DFT results

| formula | space group | theory | effective mass of electrons at an angle of 16° to the crystallographic c axis [m_e] | electron effective mass along a direction 15° from [100] [m_e] | electron effective mass m* parallel to the reciprocal axis b* [m_e] |
|---|---|---|---|---|---|
| AuCoF6 | P-1, no. 2 | r2SCAN+U+rVV10 | 1.5 | 3.0 | 28 |